Simulation summary

Crystal & Symmetry & System & Functional & Result \\
\hline
In₂Se₅(100) & I4/m & film thickness 7.3 Å & PBEsol & theoretical smallest direct gap 1.699 eV \\
Mn2TiS4 & C2/m & (010) surface, 4.9 Å film & PBEsol+DMFT & largest lasting moment of a d shell in the paramagnet 3.773 μB; largest instantaneous moment of a d shell 3.921 μB \\